First-principles data

PBEsol ΔSCF on r2SCAN+rVV10 geometries run on bare β-Si3N4(0001), Si atom (in C6H18N3Si; bonded to H and 3 N, and to N of the surface) of reacted SiH(NMe2)3 (split into C6H18N3Si (on N and Si) and H (on N)), coverage 0.67 per nm² (remark: not checked against measurements; the surface is metastable, as it has a lower form; other products may be lower) finished: Si 2p3/2 BE shift relative to Si bonded to H and 3 N in gaseous SiH(NMe2)3 = 1.21 eV